Simulation summary

## Ca1 I4 Sr1 (space group P2/m), +1% biaxial strain in the (100) plane
rev-vdW-DF2 results
remark: without LO-TO splitting
highest zone-center phonon: 186 cm-1